Simulation summary

A neutral H interstitial in R8 Si (space group R-3) (32-atom cell) was studied in WC (remark: doubtful), where its net spin magnetic moment per cell equals 0.097 μB and its maximum local spin moment equals 0.009 μB.